Computed values

[PW91] InSn3 in Fm-3m, uniaxial strain ∥ [111]: +1.6% (remark: doubtful): avg. Fermi velocity vF = 10.43 10⁵ m/s
[DFT (r2SCAN)] hcp magnesium, 3 GPa: avg. Fermi velocity vF = 10.05 10⁵ m/s, melting temperature Tm = 1227 K [lab value: Mg (P63/mmc) at ambient pressure: melting point = 650 °C (>99% pure)]
[WC] B2 CuPd in Pm-3m: avg. Fermi velocity vF = 3.748 10⁵ m/s
[DFT (PBEsol)] ZrN in P63/mmc, started as P63/mmc (remark: doubtful): avg. Fermi velocity vF = 4.724 10⁵ m/s